DFT results

Within DFT-LDA, ordered Na$_{0.5}$Li$_{1.5}$O (space group No. 224) is found to have a bulk modulus B$_{0}$ of 79 GPa.
Within PET-OMAD-S+D3(BJ) (machine-learned potential), YSc4InN6 (space group Pmmm) is found to have a bulk modulus B$_{0}$ of 200 GPa.